Q: What does r2SCAN give for ScHf2Mn9 (space group P1, No. 1)?
A: The log moment slope with log volume is 1.17 and the hydrostatic bulk modulus is 69.5 GPa.

Task: estimate the r2SCAN+rVV10 result for C18H15Cl2NO3 (space group P-1, No. 2).
Answer: electron mass (at 22° from the normal to the bc plane) 1.3 m_e and electron mass (at 16° from b) 5.2 m_e

Q: What does r2SCAN give for LuPdAs (space group P-62m, No. 189)?
A: The states at the Fermi level per eV per atom of its element (Lu 5d) is 0.19, the states at the Fermi level per eV per atom of its element (Lu 4f) is 0.001, the states at the Fermi level per eV per atom of its element (Pd 4d) is 0.043, the states at the Fermi level per eV per atom of its element (As 4s) is 0.006 and the states at the Fermi level per eV per atom of its element (As 4p) is 0.051.

Task: estimate the r2SCAN+rVV10 result for BiSb3Te6 (space group R3m).
Answer: hole mass (in the ab plane) 0.13 m_e and hole mass (along c) 0.35 m_e